DFT results

| Formula | Symmetry | Case | Method | Remark | Result |
|---|---|---|---|---|---|
| SnTeS4 | - | Sn-site Bi (BiSn) in a sheet, 1 in every 12 substituted | r²SCAN | doubtful | total spin magnetic moment of the cell 1 μB |
| CaAl2SiO6 | Cc | Sb substituting for Si, 1 in 4 | GGA-PBEsol | - | total spin magnetic moment of the cell 1 μB; largest atomic spin magnetic moment 0.215 μB |
| Co3C2Se2O10 | C2/m | neutral Co-on-Se antisite, 34-atom cell | TM | - | total spin magnetic moment of the cell 19 μB; largest atomic spin magnetic moment 2.664 μB |
| cubic calcium metasilicate perovskite | No. 221 | Ca-site Y (YCa), with 25% yttrium | TASK | doubtful | total spin magnetic moment of the cell 0.161 μB; largest atomic spin magnetic moment 0.037 μB |
| CsVI3 | P63/mmc | neutral V vacancy, 30-atom cell | GGA-PBEsol | not the ground state | total spin magnetic moment of the cell 13 μB; largest atomic spin magnetic moment 2.466 μB |
| K3InBr4 | I4/mmm | neutral In vacancy, 32-atom cell | BEEF-vdW | doubtful: the moment doesn't fit the electron count, so bands are partly filled on this k-mesh | total spin magnetic moment of the cell 0.619 μB; largest atomic spin magnetic moment 0.209 μB |
| monoclinic ordered In0.5Al0.5N | No. 6 | N-site Si (SiN) (site 3 of 8), 1 in every 16 substituted | MGGAC | - | total spin magnetic moment of the cell 1.002 μB; largest atomic spin magnetic moment 0.208 μB |
| MoBiF6 | R-3 | neutral Bi-on-Mo antisite, 32-atom cell | MS-B86bl | - | total spin magnetic moment of the cell 9 μB; largest atomic spin magnetic moment 2.590 μB |